Measurements on unstrained Te (P3121) find an electron mass of 0.08 m_e (density-of-states). With DFT (PBE), we obtain for trigonal tellurium (+2% biaxial strain in the (0001) plane, other dimensions held) (remark: doubtful: the gap is so narrow that the bands may be inverted) a me* of 0.06 m₀.
Calculations on Ti₂SrPbO₆ (space group Pmm2) with optB86b-vdW (remark: doubtful) yield a me* of 0.95 m₀.